First-principles data

compound  space group  functional  result
TiPt7  I4/mmm  MACE-MPA-0 (machine-learned potential)  C44 90.35 GPa; isotropic Poisson ratio (VRH) 0.351; longitudinal wave speed cL in a polycrystal 4.351 km s⁻¹; transverse elastic wave velocity in the polycrystal 2.084 km s⁻¹; ΘD (elastic) 280.2 K
Ga2Al2NP3  #160  SevenNet-0+D3(BJ) (machine-learned potential)  C44 33.60 GPa; isotropic Poisson ratio (VRH) 0.342; estimated Vickers hardness (empirical correlation) 4.942 GPa; longitudinal wave speed cL in a polycrystal 6.160 km s⁻¹; transverse elastic wave velocity in the polycrystal 3.017 km s⁻¹; ΘD (elastic) 389.8 K
Ti2SnO6  #162  rigid-ion Morse (force field)  C44 129.1 GPa; isotropic Poisson ratio (VRH) 0.259; longitudinal wave speed cL in a polycrystal 8.436 km s⁻¹; transverse elastic wave velocity in the polycrystal 4.811 km s⁻¹; ΘD (elastic) 717.1 K
AgCuIn2Te4  #121  PET-OMat-S (machine-learned potential)  C44 22.21 GPa; isotropic Poisson ratio (VRH) 0.329; longitudinal wave speed cL in a polycrystal 3.245 km s⁻¹; transverse elastic wave velocity in the polycrystal 1.639 km s⁻¹; ΘD (elastic) 170.5 K
MnFe8  #139  PET-OMat-S (machine-learned potential)  C44 104.1 GPa; isotropic Poisson ratio (VRH) 0.266; longitudinal wave speed cL in a polycrystal 5.602 km s⁻¹; transverse elastic wave velocity in the polycrystal 3.163 km s⁻¹; ΘD (elastic) 466.4 K
Zr4InGe  #124  MACE-MPA-0 (machine-learned potential)  C44 61.04 GPa; isotropic Poisson ratio (VRH) 0.294
SrAuZnSi2  I-4m2  SevenNet-l3i5 (machine-learned potential)  C44 28.41 GPa; isotropic Poisson ratio (VRH) 0.360; longitudinal wave speed cL in a polycrystal 3.904 km s⁻¹; transverse elastic wave velocity in the polycrystal 1.825 km s⁻¹; ΘD (elastic) 226.9 K
Y3NiZn2Al3  #189  SevenNet-0 (machine-learned potential)  C44 25.57 GPa; isotropic Poisson ratio (VRH) 0.369; longitudinal wave speed cL in a polycrystal 4.592 km s⁻¹; transverse elastic wave velocity in the polycrystal 2.095 km s⁻¹; ΘD (elastic) 260.9 K